Crystal & Symmetry & System & Method & Remark & Result \\
\hline
TlPrMo2O8(100) slab & P4/nnc & terminated by 2 O, with 2 O and TlPrMo2 beneath & r²SCAN & 4f levels left out & mean in-plane tensile surface stress 1.1 N/m \\
cubic calcium difluoride & - & Na_Ca–V_Ca complex & HSE & - & binding energy Eb for (Na_Ca–V_Ca)′′ formed from Na_Ca′ + V_Ca′ (energy cost of separating the pair) -0.12 eV \\